Relaxed structures from a DFT study of these cases:
- the H-P pair (interstitial H and P on Mo's site) in Mo (Im-3m); 108-site supercell
- interstitial H in Mo (Im-3m); 108-site supercell
- P on Mo's site in Mo (Im-3m); 108-site supercell

They can include metastable forms, forms that only their symmetry keeps from distorting, and reference structures, such as a clean host or a free molecule. Many lattices were held, and may come from another functional. Learned potentials proposed many of the starting structures, and made any amorphous part.

A supercell with interstitial H and P in place of Mo (1 H, 107 Mo and 1 P atoms), relaxed in r2SCAN:
109
Lattice="0 -9.4647 -9.4647 9.4647 -9.4647 0 -9.4647 -9.4647 0" pbc="T T T"
Mo -6.312 -22.076 -9.464
Mo -0.003 -22.089 -9.459
Mo 3.153 -22.093 -9.464
Mo -6.309 -18.923 -9.464
Mo 0.006 -18.934 -9.456
Mo 3.157 -18.933 -9.462
Mo -6.309 -15.781 -9.464
Mo 0.006 -15.77 -9.456
Mo 3.157 -15.771 -9.462
Mo -0.003 -12.615 -9.459
Mo 7.882 -17.352 -7.971
Mo -1.579 -23.667 -7.889
Mo 1.566 -23.672 -7.875
Mo -4.741 -20.51 -7.894
Mo -1.579 -20.507 -7.888
Mo 1.581 -20.515 -7.886
Mo 4.734 -20.504 -7.883
Mo -7.904 -17.352 -7.878
Mo -4.736 -17.352 -7.891
Mo -1.579 -17.352 -7.898
Mo 1.575 -17.352 -7.883
Mo 4.713 -17.352 -7.906
Mo -4.741 -14.194 -7.894
Mo -1.579 -14.196 -7.888
Mo 1.581 -14.189 -7.886
Mo 4.734 -14.2 -7.883
Mo -1.579 -11.037 -7.889
Mo 1.566 -11.031 -7.875
Mo -3.162 -22.077 -6.313
Mo -0.004 -22.089 -6.306
Mo 6.276 -18.971 -6.329
Mo -3.158 -18.928 -6.312
Mo -0.003 -18.931 -6.308
Mo 3.146 -18.933 -6.31
H 7.159 -17.352 -6.266
Mo -6.316 -15.775 -6.308
Mo -3.158 -15.776 -6.312
Mo -0.003 -15.773 -6.308
Mo 3.146 -15.771 -6.31
Mo 6.276 -15.733 -6.329
Mo -6.315 -12.624 -6.306
Mo -3.162 -12.627 -6.313
Mo -0.004 -12.615 -6.306
Mo 3.15 -12.616 -6.306
Mo 3.149 -9.465 -6.308
Mo -0.022 -9.448 -6.279
Mo -0.022 -6.327 -6.279
Mo -1.578 -20.517 -4.734
Mo 1.578 -20.508 -4.729
Mo -4.744 -17.352 -4.737
Mo -1.578 -17.352 -4.738
Mo 1.589 -17.352 -4.732
Mo 4.727 -17.352 -4.742
Mo -7.892 -14.2 -4.728
Mo -4.735 -14.197 -4.734
Mo -1.578 -14.187 -4.734
Mo 1.578 -14.196 -4.729
Mo 4.73 -14.197 -4.73
Mo 7.88 -14.194 -4.738
Mo -4.734 -11.042 -4.73
Mo -1.585 -11.045 -4.738
Mo 1.573 -11.039 -4.728
Mo 4.73 -11.042 -4.734
Mo 1.584 -7.887 -4.725
P -1.369 -7.887 -4.414
Mo -3.154 -18.93 -3.163
Mo 0.003 -18.931 -3.157
Mo -3.154 -15.773 -3.163
Mo 0.003 -15.773 -3.157
Mo 3.163 -15.775 -3.154
Mo -6.306 -12.615 -3.155
Mo -3.152 -12.615 -3.157
Mo 3.158 -12.624 -3.155
Mo 6.312 -12.624 -3.157
Mo -6.302 -9.464 -3.154
Mo -3.126 -9.453 -3.17
Mo -3.126 -6.322 -3.17
Mo -6.305 -15.77 -3.15
Mo 0.004 -12.618 -3.149
Mo 0.033 -9.483 -3.119
Mo 3.16 -9.469 -3.15
Mo 0.033 -6.291 -3.119
Mo 0.004 -3.156 -3.149
Mo -1.573 -17.352 -1.588
Mo 1.582 -17.352 -1.578
Mo -4.733 -14.188 -1.574
Mo -1.574 -14.197 -1.58
Mo 1.587 -14.195 -1.57
Mo 4.74 -14.206 -1.584
Mo 1.586 -11.051 -1.566
Mo 4.731 -11.051 -1.574
Mo -7.877 -11.044 -1.57
Mo -4.724 -11.033 -1.584
Mo -1.577 -11.045 -1.576
Mo 7.891 -11.042 -1.58
Mo -4.722 -7.887 -1.585
Mo -1.567 -7.887 -1.566
Mo 1.595 -7.887 -1.562
Mo 4.737 -7.887 -1.586
Mo -1.577 -4.729 -1.576
Mo 1.586 -4.723 -1.566
Mo -3.16 -15.769 -0.018
Mo 0.008 -15.77 -0.002
Mo -3.154 -12.618 -0.001
Mo -9.456 -9.469 -0.002
Mo -3.153 -9.465 -0.002
Mo 6.305 -9.47 -0.018
Mo -3.153 -6.309 -0.002
Mo -3.154 -3.156 -0.001

A supercell with interstitial H and P in place of Mo (1 H, 107 Mo and 1 P atoms), relaxed in r2SCAN:
109
Lattice="0 -9.4647 -9.4647 9.4647 -9.4647 0 -9.4647 -9.4647 0" pbc="T T T"
Mo -0.001 -22.084 -9.463
Mo 3.155 -18.927 -9.463
Mo 6.3 -18.922 -9.456
Mo 3.155 -15.777 -9.463
Mo 6.3 -15.781 -9.456
Mo -0.001 -12.62 -9.463
Mo -1.58 -23.663 -7.891
Mo 1.578 -23.661 -7.888
Mo -4.732 -20.518 -7.886
Mo -1.577 -20.506 -7.887
Mo 1.577 -20.507 -7.887
Mo 4.724 -20.511 -7.89
Mo -7.886 -17.352 -7.89
Mo -4.728 -17.352 -7.886
Mo -1.562 -17.352 -7.885
Mo 1.588 -17.352 -7.886
P 4.651 -17.352 -7.936
Mo 7.947 -17.352 -7.95
Mo -4.732 -14.186 -7.886
Mo -1.577 -14.198 -7.887
Mo 1.577 -14.197 -7.887
Mo 4.724 -14.193 -7.89
Mo -1.58 -11.04 -7.891
Mo 1.578 -11.043 -7.888
Mo -3.156 -22.076 -6.306
Mo -0.003 -22.081 -6.312
Mo 3.151 -22.085 -6.309
Mo -3.154 -18.927 -6.309
Mo 0 -18.929 -6.309
Mo 3.152 -18.928 -6.316
H 7.078 -17.352 -6.324
Mo -9.454 -15.762 -6.308
Mo -6.309 -15.776 -6.309
Mo -3.154 -15.777 -6.309
Mo 0 -15.775 -6.309
Mo 3.152 -15.776 -6.316
Mo 6.265 -15.715 -6.324
Mo -3.156 -12.628 -6.306
Mo -0.003 -12.623 -6.312
Mo 3.151 -12.619 -6.309
Mo -3.2 -9.524 -6.324
Mo 0.011 -9.477 -6.308
Mo 3.156 -9.463 -6.309
Mo -1.574 -20.51 -4.727
Mo 1.579 -20.502 -4.737
Mo -4.729 -17.352 -4.717
Mo -1.576 -17.352 -4.733
Mo 1.581 -17.352 -4.737
Mo 4.721 -17.352 -4.728
Mo -7.893 -14.192 -4.726
Mo -4.733 -14.199 -4.73
Mo -1.574 -14.194 -4.727
Mo 1.579 -14.202 -4.737
Mo 4.724 -14.191 -4.731
Mo 7.88 -14.199 -4.737
Mo -4.741 -11.048 -4.731
Mo -1.585 -11.04 -4.737
Mo 1.572 -11.048 -4.726
Mo 4.731 -11.04 -4.73
Mo -1.549 -7.887 -4.677
Mo 1.584 -7.887 -4.731
Mo 0 -18.927 -3.157
Mo 3.154 -18.931 -3.158
Mo -3.154 -15.774 -3.151
Mo 0 -15.777 -3.157
Mo 3.154 -15.772 -3.158
Mo 6.309 -15.77 -3.156
Mo -6.311 -12.62 -3.154
Mo -3.159 -12.622 -3.154
Mo -0.001 -12.621 -3.154
Mo 3.154 -12.619 -3.154
Mo 6.306 -12.617 -3.154
Mo -3.156 -9.469 -3.156
Mo 3.155 -9.466 -3.151
Mo 6.311 -9.465 -3.151
Mo 3.155 -6.309 -3.151
Mo -0.001 -3.154 -3.154
Mo 0.006 -9.466 -3.147
Mo 0.006 -6.308 -3.147
Mo -1.579 -17.352 -1.579
Mo 1.581 -17.352 -1.582
Mo -4.732 -14.2 -1.573
Mo -1.583 -14.203 -1.574
Mo 1.575 -14.19 -1.584
Mo 4.732 -14.195 -1.577
Mo -7.89 -11.049 -1.584
Mo -4.732 -11.044 -1.577
Mo -1.573 -11.048 -1.582
Mo 1.581 -11.042 -1.574
Mo 4.733 -11.039 -1.573
Mo 7.882 -11.036 -1.574
Mo -4.729 -7.887 -1.589
Mo -1.574 -7.887 -1.569
Mo 1.581 -7.887 -1.575
Mo 4.734 -7.887 -1.567
Mo -1.573 -4.727 -1.582
Mo 1.581 -4.733 -1.574
Mo 0.008 -15.768 -0.012
Mo -3.155 -12.621 -0.001
Mo 3.151 -12.619 -0.003
Mo 6.31 -12.618 -0.001
Mo -9.456 -9.471 -0.012
Mo -6.307 -9.465 -0.001
Mo -3.153 -9.465 0
Mo 0.003 -9.466 0
Mo -6.307 -6.309 -0.001
Mo -3.153 -6.309 0
Mo 0.003 -6.309 0
Mo 3.151 -3.155 -0.003

A supercell with interstitial H and P in place of Mo (1 H, 107 Mo and 1 P atoms), relaxed in r2SCAN:
109
Lattice="0 -9.4647 -9.4647 9.4647 -9.4647 0 -9.4647 -9.4647 0" pbc="T T T"
Mo -3.15 -25.23 -9.463
Mo -3.152 -22.087 -9.459
Mo -0.005 -22.09 -9.459
Mo 0.002 -18.933 -9.463
Mo 3.155 -18.93 -9.463
Mo 0.002 -15.776 -9.463
Mo 7.922 -17.349 -7.952
Mo 1.565 -23.662 -7.889
P -1.581 -23.629 -7.887
Mo -4.732 -20.507 -7.888
Mo -1.579 -20.519 -7.886
Mo 1.573 -20.51 -7.887
Mo 4.723 -20.515 -7.89
Mo -4.731 -17.354 -7.887
Mo -1.578 -17.368 -7.885
Mo 1.578 -17.353 -7.885
Mo -7.883 -17.349 -7.887
Mo 4.725 -17.348 -7.899
Mo -4.749 -14.199 -7.887
Mo -1.579 -14.2 -7.886
Mo 1.59 -14.197 -7.886
Mo 4.731 -14.186 -7.893
Mo -1.577 -11.034 -7.892
Mo 1.578 -11.041 -7.888
Mo 0.004 -25.22 -6.321
Mo -3.156 -22.079 -6.312
Mo -0.007 -22.084 -6.313
Mo 3.15 -22.086 -6.309
Mo -6.31 -18.928 -6.312
Mo -3.156 -18.93 -6.309
Mo -0.001 -18.932 -6.309
Mo 3.148 -18.929 -6.312
H 7.086 -17.336 -6.317
Mo -6.313 -15.777 -6.309
Mo -3.156 -15.778 -6.31
Mo -0.001 -15.776 -6.31
Mo 3.154 -15.774 -6.308
Mo 6.288 -15.695 -6.323
Mo -3.158 -12.63 -6.309
Mo -0.002 -12.623 -6.309
Mo 3.154 -12.615 -6.308
Mo -3.19 -9.526 -6.307
Mo 0.012 -9.473 -6.31
Mo -1.578 -20.508 -4.734
Mo 1.571 -20.512 -4.737
Mo -4.735 -17.357 -4.728
Mo -1.577 -17.353 -4.735
Mo 1.583 -17.357 -4.728
Mo 4.729 -17.345 -4.728
Mo -7.891 -14.197 -4.734
Mo -4.734 -14.199 -4.732
Mo -1.578 -14.199 -4.717
Mo 1.576 -14.196 -4.731
Mo 4.728 -14.187 -4.731
Mo 7.889 -14.19 -4.735
Mo -4.744 -11.046 -4.723
Mo -1.576 -11.045 -4.728
Mo 1.582 -11.037 -4.726
Mo 4.736 -11.043 -4.736
Mo -1.542 -7.883 -4.674
Mo 1.579 -7.881 -4.738
Mo -3.152 -18.929 -3.156
Mo -0.001 -18.929 -3.157
Mo -6.308 -15.773 -3.156
Mo -3.154 -15.776 -3.154
Mo 0.002 -15.776 -3.155
Mo 3.155 -15.771 -3.156
Mo 6.309 -15.772 -3.156
Mo -9.464 -12.618 -3.155
Mo -6.312 -12.623 -3.154
Mo -3.155 -12.621 -3.152
Mo 0.001 -12.619 -3.15
Mo 3.153 -12.62 -3.153
Mo 6.309 -12.617 -3.156
Mo -6.31 -9.467 -3.156
Mo 3.156 -9.464 -3.155
Mo 0.009 -6.307 -3.15
Mo -3.153 -9.468 -3.15
Mo 0.005 -9.469 -3.145
Mo -1.575 -17.35 -1.585
Mo 1.576 -17.346 -1.576
Mo -4.73 -14.197 -1.576
Mo -1.577 -14.199 -1.565
Mo 1.576 -14.196 -1.576
Mo 4.73 -14.196 -1.577
Mo -7.881 -11.038 -1.583
Mo -4.728 -11.047 -1.573
Mo -1.577 -11.045 -1.572
Mo 1.575 -11.048 -1.571
Mo 4.727 -11.037 -1.583
Mo 7.887 -11.042 -1.579
Mo -4.735 -7.892 -1.581
Mo -1.575 -7.888 -1.567
Mo 1.586 -7.892 -1.58
Mo 4.741 -7.882 -1.577
Mo -1.577 -4.733 -1.589
Mo 1.58 -4.731 -1.577
Mo 0.003 -15.768 -0.005
Mo -6.31 -12.618 -0.003
Mo 3.15 -12.619 -0.002
Mo -9.456 -9.467 -0.01
Mo -6.308 -9.465 0.001
Mo -3.155 -9.467 0
Mo 6.308 -9.466 -0.005
Mo -6.311 -6.311 -0.001
Mo -3.155 -6.311 0
Mo 3.158 -6.31 -0.002
Mo -3.156 -3.157 0
Mo 0 -3.156 0.001

A supercell with interstitial H and P in place of Mo (1 H, 107 Mo and 1 P atoms), relaxed in r2SCAN:
109
Lattice="0 -9.4647 -9.4647 9.4647 -9.4647 0 -9.4647 -9.4647 0" pbc="T T T"
Mo 3.161 -22.078 -9.457
Mo 0.004 -18.929 -9.463
Mo 3.161 -18.929 -9.458
Mo 0.001 -15.774 -9.462
Mo -3.155 -12.617 -9.46
Mo -1.575 -23.659 -7.891
Mo 1.581 -23.658 -7.889
Mo -4.732 -20.503 -7.886
Mo -1.562 -20.505 -7.887
Mo 1.592 -20.505 -7.885
P 4.731 -20.525 -7.886
Mo -7.882 -17.35 -7.888
Mo -1.576 -17.351 -7.886
Mo 1.58 -17.354 -7.886
Mo 4.717 -17.353 -7.902
Mo 7.913 -17.356 -7.947
Mo -4.73 -17.336 -7.886
Mo -4.732 -14.183 -7.885
Mo -1.58 -14.196 -7.888
Mo 1.576 -14.197 -7.886
Mo 4.725 -14.2 -7.891
Mo -1.579 -11.051 -7.896
Mo 1.566 -11.041 -7.888
Mo -3.157 -22.076 -6.31
Mo 0 -22.082 -6.309
Mo -3.155 -18.927 -6.31
Mo 0 -18.928 -6.309
Mo 3.15 -18.934 -6.313
H 7.064 -17.398 -6.303
Mo -9.454 -15.765 -6.312
Mo -6.31 -15.773 -6.309
Mo -3.155 -15.774 -6.309
Mo -0.003 -15.776 -6.312
Mo 3.147 -15.775 -6.309
Mo 6.279 -15.719 -6.31
Mo -6.308 -12.619 -6.309
Mo -3.161 -12.628 -6.312
Mo -0.005 -12.624 -6.309
Mo 3.152 -12.617 -6.308
Mo -3.216 -9.555 -6.337
Mo 0.003 -9.476 -6.311
Mo 3.153 -9.463 -6.309
Mo -1.578 -20.507 -4.732
Mo 1.578 -20.508 -4.734
Mo -4.731 -17.351 -4.732
Mo 1.58 -17.357 -4.738
Mo 4.721 -17.357 -4.727
Mo -1.573 -17.348 -4.73
Mo -7.884 -14.194 -4.736
Mo -4.735 -14.198 -4.734
Mo -1.584 -14.196 -4.738
Mo 1.571 -14.202 -4.727
Mo 4.725 -14.189 -4.727
Mo 7.893 -14.2 -4.724
Mo -4.747 -11.057 -4.73
Mo -1.583 -11.047 -4.735
Mo 1.576 -11.042 -4.729
Mo 4.732 -11.04 -4.716
Mo -1.552 -7.895 -4.68
Mo 1.578 -7.883 -4.726
Mo -3.153 -18.928 -3.154
Mo 0 -18.932 -3.158
Mo 3.153 -18.929 -3.156
Mo -3.157 -15.776 -3.157
Mo 0.001 -15.774 -3.157
Mo 3.157 -15.773 -3.155
Mo 6.306 -15.772 -3.151
Mo -6.312 -12.621 -3.153
Mo -3.153 -12.623 -3.157
Mo 0 -12.618 -3.155
Mo 6.311 -12.619 -3.152
Mo -3.156 -9.468 -3.16
Mo 3.156 -9.464 -3.151
Mo 3.157 -6.31 -3.154
Mo 0 -3.153 -3.154
Mo 3.153 -12.619 -3.149
Mo 0.007 -9.471 -3.146
Mo 0.006 -6.306 -3.147
Mo -1.579 -17.357 -1.583
Mo 1.575 -17.346 -1.586
Mo -4.732 -14.197 -1.578
Mo -1.571 -14.202 -1.585
Mo 1.585 -14.19 -1.573
Mo 4.733 -14.193 -1.573
Mo -7.886 -11.043 -1.579
Mo -4.732 -11.042 -1.589
Mo -1.576 -11.042 -1.577
Mo 1.583 -11.044 -1.572
Mo 4.734 -11.041 -1.562
Mo 7.886 -11.043 -1.577
Mo -4.729 -7.886 -1.575
Mo -1.57 -7.883 -1.574
Mo 1.584 -7.893 -1.57
Mo 4.735 -7.889 -1.579
Mo -1.581 -4.729 -1.572
Mo 1.575 -4.735 -1.581
Mo 0.006 -18.931 -0.01
Mo -3.154 -15.772 -0.006
Mo 0.008 -15.769 -0.006
Mo 3.156 -15.77 -0.001
Mo -3.154 -12.618 -0.001
Mo 0.005 -12.619 -0.001
Mo -6.308 -9.462 -0.001
Mo -3.153 -9.463 -0.001
Mo 6.304 -9.472 -0.004
Mo -3.153 -6.307 0.001
Mo 3.154 -6.309 0
Mo 0 -3.156 -0.001
Mo 3.155 -3.153 0
